| Compound | Space group | System | Method | Result |
|---|---|---|---|---|
| Ir3Ni2Ge2Si3 | Cmmm | - | PBE+D3(BJ) | formation energy -0.34 eV per atom |
| Ag2Au2In | P3m1 | - | PET-OMat-S (machine-learned potential) | formation energy 0.00 eV per atom |
| cubic antiperovskite CMgNi3 | - | -2.4% equibiaxial strain in (001) | PBEsol | density 6.779 g/cm³; mean distance to the nearest neighbour 2.009 Å; shortest distance from Ni to its first shell of neighbours 1.842 Å; longest distance from Ni to its first shell of neighbours 1.918 Å; strain normal to the (001) plane 1.630 % |
| AlLa2O6Ru | P4/mmm | - | r²SCAN | density of states within about 0.2 eV of the Fermi level 0.184 states/eV per atom; spin polarisation near the Fermi level -68.01 %; largest spin moment on one atom 0.731 μB |